According to r2SCAN+rVV10, C₁₈H₁₀Cl₂O₂Se₂ (P1̄, #2) has a volume of 11.2 Å³/atom.

At the LAK level, Sn₂MgO₃ (Pmn2₁, #31) ((001) in-plane biaxial strain of +2%, no out-of-plane cell relaxation) shows an onset of strong absorption (10 per μm) of 2.280 eV, a reflectance at 589 nm of 23.50 %, a refractive index at 589 nm of 2.877, an extinction coefficient at 589 nm of 0.111, a refractive index at 193 nm of 1.675 and an extinction coefficient at 193 nm of 0.974.

According to hybrid DFT (HSE06), AlB2-type NbB2 (P6/mmm) has a density of states within about 0.2 eV of the Fermi level of 0.282 states/eV per atom and a mean Fermi velocity of 10.04 10⁵ m/s.

According to MN15, Sc₃InGaN₅ (Imm2, #44) has a calculated band gap of 3.67 eV.

According to r2SCAN+D4, CTe2 (Cmce) (at 6 GPa) has a calculated band gap of 0.00 eV.

According to rev-vdW-DF2, InGaSSe (P3m1, #156) has a volume of 25.6 Å³/atom.

Experimentally, unstrained InN (hexagonal, P63mc) has a = 3.548 Å. Experimentally, unstrained InN (wurtzite, P63mc) has a density of 6810 kg/m³ (300 K). According to DFT (r2SCAN), wurtzite InN (P6₃mc, #186) (biaxial ε∥ = +0.75%, (0001) plane) has a lattice constant a of 3.578 Å, a lattice constant c of 5.694 Å, a density of 6.778 g/cm³, a mean distance to the nearest neighbour of 2.172 Å, a shortest distance from In to its first shell of neighbours of 2.172 Å and a longest distance from In to its first shell of neighbours of 2.177 Å.

At the PET-OMat-S (machine-learned potential) level, NdNb₂Al₄ (I4/mmm, #139) shows a shear modulus (Hill average) of 68.75 GPa, a Young's modulus (Hill average) of 168.1 GPa, an elastic constant C11 of 197.2 GPa, an elastic constant C12 of 62.80 GPa, an elastic constant C13 of 54.61 GPa and an elastic constant C33 of 172.5 GPa.